Task: estimate the RPBE result for the (001) surface of MnP-type NiSi (Pnma) (8.3 Å film).
Answer: density of states within about 0.2 eV of the Fermi level 0.440 states/eV per atom

Q: What does DFT-LDA give for a 2D sheet of 1T-titanium diselenide (3-layer)?
A: The density of states within about 0.2 eV of the Fermi level is 0.310 states/eV per atom.

Q: What does DFT-LDA give for a (100) film of Y2AlSnGe2 (about 10 Å thick (on the ordered crystal's own axes), with La for the outermost Y) (remark: doubtful)?
A: The density of states within about 0.2 eV of the Fermi level is 0.527 states/eV per atom.

Q: What does DFT (PBEsol) give for the (11-20) surface plane of vanadium aluminum carbide MAX phase (P6₃/mmc) (thickness t = 7.2 Å)?
A: The density of states within about 0.2 eV of the Fermi level is 0.739 states/eV per atom.

Task: estimate the RPBE result for the (11-20) surface plane of AuNiSn₂ (P-3m1) (thickness t = 10.4 Å).
Answer: density of states within about 0.2 eV of the Fermi level 0.604 states/eV per atom

Task: estimate the DFT (PBEsol) result for PdSn₄ (Ccce).
Answer: density of states within about 0.2 eV of the Fermi level 0.330 states/eV per atom

Q: What does vdW-DF-C09 give for a sheet of TaSSe (P63mc) (4 layers)?
A: The density of states within about 0.2 eV of the Fermi level is 0.787 states/eV per atom.

Q: What does WC give for Fe₂MnNi₃ (P2/m)?
A: The density of states within about 0.2 eV of the Fermi level is 1.015 states/eV per atom, the spin polarisation near the Fermi level is 24.74 % and the largest spin moment on one atom is 2.437 μB.

Q: What does DFT (PBE) give for the (010) surface plane of HfO₄W (Pmn2₁) (thickness t = 9.8 Å)?
A: The density of states within about 0.2 eV of the Fermi level is 0.348 states/eV per atom.

Task: estimate the DFT (PBE) result for the (11-20) surface plane of C₂NbSi (P3m1) (thickness t = 8.0 Å).
Answer: density of states within about 0.2 eV of the Fermi level 0.342 states/eV per atom

Q: What does PBEsol+D3(BJ) give for vulcanite (copper monotelluride) (Pmmn)?
A: The density of states within about 0.2 eV of the Fermi level is 0.369 states/eV per atom and the mean Fermi velocity is 6.803 10⁵ m/s.

Q: What does DFT (r2SCAN) give for a (111) thin film of NbZn₃ (t ≈ 9 Å, outermost Zn atoms replaced with Ir)?
A: The density of states within about 0.2 eV of the Fermi level is 0.654 states/eV per atom.

Task: estimate the DFT (PBEsol) result for the (11-20) surface plane of hexagonal titanium diboride (thickness t = 9.1 Å).
Answer: density of states within about 0.2 eV of the Fermi level 0.458 states/eV per atom

Q: What does DFT (PBEsol) give for indium bismuthide (InBi) (P4/nmm)?
A: The density of states within about 0.2 eV of the Fermi level is 0.274 states/eV per atom.

Task: estimate the DFT (r2SCAN) result for the (001) surface of CrB-type CaSi (Cmcm) (7.7 Å film).
Answer: density of states within about 0.2 eV of the Fermi level 0.439 states/eV per atom

Task: estimate the DFT (PBEsol) result for the (11-20) surface plane of hcp rhenium (P6₃/mmc) (thickness t = 9.6 Å).
Answer: density of states within about 0.2 eV of the Fermi level 0.748 states/eV per atom

Task: estimate the DFT (PBEsol) result for the (11-20) surface plane of CoO₂Pd delafossite (thickness t = 8.6 Å).
Answer: density of states within about 0.2 eV of the Fermi level 0.566 states/eV per atom

Q: What does DFT (PBE) give for a (001) thin film of lutetium nitride (LuN) (t ≈ 10 Å, outermost Lu atoms replaced with Ti)?
A: The density of states within about 0.2 eV of the Fermi level is 0.326 states/eV per atom.

Q: What does DFT (PBE) give for the (001) surface plane of α-manganese sulfide (Fm-3m) (thickness t = 15.3 Å) (remark: not the ground state)?
A: The density of states within about 0.2 eV of the Fermi level is 0.507 states/eV per atom, the spin polarisation near the Fermi level is 8.33 % and the largest spin moment on one atom is 4.115 μB.

Q: What does DFT (PBE) give for the (001) surface plane of Mo₂Ti (Fmmm) (thickness t = 19.7 Å)?
A: The density of states within about 0.2 eV of the Fermi level is 1.033 states/eV per atom.

Q: What does DFT (r2SCAN) give for the (11-20) surface plane of HfMoN₂ (P-6m2) (thickness t = 7.4 Å)?
A: The density of states within about 0.2 eV of the Fermi level is 0.647 states/eV per atom.

Q: What does DFT (PBEsol) give for the (110) surface plane of β-brass (CuZn) (thickness t = 12.3 Å)?
A: The density of states within about 0.2 eV of the Fermi level is 0.292 states/eV per atom.

Task: estimate the AM05 result for the (110) surface plane of S₄V₅ (I4/m) (thickness t = 18.8 Å).
Answer: density of states within about 0.2 eV of the Fermi level 0.777 states/eV per atom

Task: estimate the PW91 result for the (001) surface plane of tetragonal tungsten disilicide (I4/mmm) (thickness t = 7.8 Å).
Answer: density of states within about 0.2 eV of the Fermi level 0.602 states/eV per atom

Task: estimate the DFT (r2SCAN) result for a (001) thin film of Al₃Ru₂ (t ≈ 7 Å, outermost Al atoms replaced with Cu).
Answer: density of states within about 0.2 eV of the Fermi level 1.008 states/eV per atom

Task: estimate the DFT (PBEsol) result for MnP-type rhodium germanide.
Answer: density of states within about 0.2 eV of the Fermi level 0.434 states/eV per atom

Task: estimate the DFT (PBEsol) result for AgCu2Sn2 (C2/m).
Answer: density of states within about 0.2 eV of the Fermi level 0.334 states/eV per atom

Task: estimate the DFT (PBE) result for the (10-11) surface plane of epsilon-tantalum nitride (P-62m) (thickness t = 7.3 Å).
Answer: density of states within about 0.2 eV of the Fermi level 0.430 states/eV per atom

Q: What does DFT-LDA give for Cu₆Ni (C2/m)?
A: The density of states within about 0.2 eV of the Fermi level is 0.415 states/eV per atom.

Q: What does DFT (PBE) give for CSTiZr (R3m)?
A: The density of states within about 0.2 eV of the Fermi level is 0.386 states/eV per atom and the mean Fermi velocity is 2.986 10⁵ m/s.

Task: estimate the vdW-DF2 result for the (101) surface plane of dinickel boride (Ni₂B) (I4/mcm) (thickness t = 4.8 Å) (remark: doubtful).
Answer: density of states within about 0.2 eV of the Fermi level 0.503 states/eV per atom

Task: estimate the DFT (PBE) result for the (11-20) surface of MnFeNi (P3m1) (3.6 Å film) (remark: doubtful).
Answer: density of states within about 0.2 eV of the Fermi level 1.767 states/eV per atom